Calculations on F on O's site next to N on O's site in MgO [Fm-3m] (charge 0, atom: Mg with 1 N at 2.04 Å, 4 O at 2.04 to 2.13 Å and 1 F at 2.28 Å, 2.0 Å from the defect) with PBEsol ΔSCF on r2SCAN geometries (remark: such values missed their lab check, which had only other elements; the frozen core may make Mg's shifts 10 to 20% too large) yield a core-level Mg 2p binding-energy shift (relative to the perfect crystal) of -0.30 eV.
Calculations on the Mg-P pair (Mg_{Si}–P_{Si}) in 4H-SiC [P63mc, no. 186] (4H polytype, charge -1, on the Si site with 4 C at 1.88 to 1.89 Å, atom: Mg with 4 C at 2.07 to 2.11 Å, part of the defect) with PBEsol ΔSCF on r2SCAN geometries (remark: such values missed their lab check, which had only other elements; the frozen core may make Mg's shifts 10 to 20% too large) yield a core-level Mg 2p binding-energy shift (relative to Mg on Si's site at charge -2) of 0.47 eV.
Calculations on Mg on Hf's site next to Ta on Hf's site in HfZrO4 [Pc] (polar orthorhombic phase, Hf and Zr in alternate (001) planes, charge -1, atom: Mg with 7 O at 2.05 to 2.49 Å, part of the defect) with HSE06 ΔSCF on r2SCAN geometries (remark: such values missed their lab check, which had only other elements; the frozen core may make Mg's shifts 10 to 20% too large) yield a core-level Mg 2p binding-energy shift (relative to Mg on Hf's site at charge -2) of 0.23 eV.
With PBEsol ΔSCF on r2SCAN geometries, we obtain for the As-Mg pair (As_{C}–Mg_{C}) in C [Fd-3m, no. 227] (charge +1, atom: Mg with 9 C at 1.84 to 2.11 Å and 1 As at 2.21 Å, part of the defect) (remark: such values missed their lab check, which had only other elements; one k-point can split like atoms by about 0.3 eV; the frozen core may make Mg's shifts 10 to 20% too large) a core-level Mg 2p binding-energy shift (relative to Mg on C's site at charge -2) of 5.75 eV.
With HSE06 ΔSCF on r2SCAN geometries, we obtain for the Ge-Mg pair (Ge_{Ga}–Mg_{Ga}) in wurtzite GaN (charge 0, atom: Mg with 4 N at 2.02 to 2.07 Å, part of the defect) (remark: such values missed their lab check, which had only other elements; the frozen core may make Mg's shifts 10 to 20% too large) a core-level Mg 2p binding-energy shift (relative to Mg on Ga's site at charge -1) of 0.52 eV.
With r2SCAN ΔSCF, we obtain for the Al-Mg pair (Al_{Ti}–Mg_{Ti}) in rutile TiO2 [P42/mnm, no. 136] (charge -3, atom: Mg with 6 O at 2.03 to 2.07 Å, part of the defect) (remark: such values missed their lab check, which had only other elements; the frozen core may make Mg's shifts 10 to 20% too large) a core-level Mg 2p binding-energy shift (relative to Mg on Ti's site at charge -2) of -0.02 eV, an initial-state part of the Mg 2p shift (relative to Mg on Ti's site at charge -2) of -0.03 eV and a final-state (screening) part of the Mg 2p shift (relative to Mg on Ti's site at charge -2) of 0.01 eV.
With PBEsol ΔSCF on r2SCAN geometries, we obtain for the Mg-Mg pair (Mg_{Zr}–Mg_{Zr}) in monoclinic ZrO2 [P21/c, no. 14] (charge -2, atom: Mg with 6 O at 2.06 to 2.34 Å, part of the defect) (remark: such values missed their lab check, which had only other elements; the frozen core may make Mg's shifts 10 to 20% too large) a core-level Mg 2p binding-energy shift (relative to Mg on Zr's site at charge -2) of 0.10 eV.